[optB88-vdW] Hf3TiZr8N4 [C2/m, #12] (remark: doubtful: it includes the strain energy of another functional's geometry): energy of mixing from HfZr2N and TiZr2N in the Immm structure = 7.431 meV/atom